{"compound": "bare Ta(110)", "system": "surface Ta atom (bonded to 10 Ta, and to C and F of the adsorbate; 0.1 Å above the adsorbate-free surface's top heavy atom; one of 3 alike) beside reacted hexafluorobutadiene (split into 4 × F (on Ta) and C4F2 (on Ta)), coverage 0.81 per nm²", "method": "r2SCAN+rVV10", "remark": "other products may be lower", "shortest Ta–Ta bond [Å]": 2.83, "largest bond length d(Ta–Ta) [Å]": 3.33, "length of the Ta-C bond to the adsorbed species [Å]": 2.21, "length of the Ta-F bond to the adsorbed species [Å]": 2.25}